Formula & Symmetry & Case & Theory & Remark & Result \\
\hline
In2AlNP2 & Imm2 & (010) surface, 3.9 Å film & hybrid DFT (HSE06) & - & theoretical smallest direct gap 1.354 eV \\
LaNiAu$_{2}$ & Cmcm & - & r2SCAN+rVV10 & - & volume 19.4 Å³ per atom \\
NbRuCu & I4mm & (110) surface, 4.6 Å film & HISS & doubtful: it includes the strain energy of another functional's geometry & surface energy 2.43 J/m² \\
Mg$_{14}$InBi & P4/mmm & neutral Bi-on-Mg antisite defect (site 3 of 5), supercell size: 32 atoms, reference: pure elements & PET-OMAD-S (machine-learned potential) & - & defect formation energy 0.14 eV \\
Rb3NaRu2O8 & P-3m1 & neutral Rb vacancy (6-fold site), 42-atom cell & PBEsol+DMFT & - & largest lasting moment of a d shell in the paramagnet 1.176 μB; largest instantaneous moment of a d shell 1.914 μB \\
Pt2AgB & R3m & (11-20) surface, 9.1 Å film & DFT (r2SCAN) & - & surface energy 1.37 J/m² \\
L10 TaIr(110) surface & - & 8.1 Å thin film & DFT (PBEsol) & - & work function 4.76 eV \\
Zr12In3Ga & P4/mmm & neutral In-on-Zr antisite (site 2 of 5), 32-atom cell & r2SCAN+SOC & - & density of states within about 0.4 eV of the Fermi level 0.856 states/eV per atom \\
Sc$_{4}$Pt$_{2}$PdCu & R$\bar{3}$m & neutral Pd-on-Pt antisite defect, 32-atom supercell & r2SCAN+SOC & - & density of states within about 0.4 eV of the Fermi level 0.589 states/eV per atom \\
Ti$_{3}$Cu$_{4}$Al & Pmm2 & Fe replacing Cu (site 3 of 3), 1/16 substitution & DFT (r2SCAN) & - & substitution energy 0.53 eV \\
Lu4AlGa3C4 & Cm & - & r2SCAN+SOC & doubtful: it includes the strain energy of another functional's geometry & energy of formation -0.55 eV per atom \\
MgCd4Se5 & Cm & - & DFT (r2SCAN) & - & theoretical band gap 1.41 eV \\
ordered MgSn$_{0.5}$Ge$_{1.5}$O$_{3}$ & Cm & - & r2SCANh & - & onset of strong absorption (10 per μm) 3.244 eV; reflectance at 589 nm 15.85 %; refractive index at 589 nm 2.323; extinction coefficient at 589 nm 0.000; refractive index at 193 nm 1.831; extinction coefficient at 193 nm 1.222 \\
Ir$_{2}$Zn$_{2}$Ga & P4/mbm & - & DFT (LDA) & - & density of states within about 0.4 eV of the Fermi level 0.288 states/eV per atom \\
MgIn$_{2}$Se$_{4}$ & P$\bar{4}$2m & neutral In monovacancy, 28-atom supercell & TASK & - & net spin moment of the cell 1 μB; largest spin moment on one atom 0.149 μB \\
La2BiO2 & I4/mmm & - & DFT (r2SCAN) & - & density of states within about 0.4 eV of the Fermi level 0.151 states/eV per atom \\